Computed values

Formula & Space group & Case & Functional & Remark & Result \\
\hline
Ag$_{3}$Al intermetallic & Pmm2 & - & DFT-r2SCAN & doubtful: the k-mesh, or the interpolation on it, may be too coarse & near-Fermi-level density of states (DOS, window half-width ≈ 0.2 eV) 0.278 states/eV per atom \\
iridium palladium oxide IrPdO$_{4}$ & Cmmm & (001) plane strained biaxially by +0.75% & DFT-HSE06 & - & calculated energy band gap 0.00 eV \\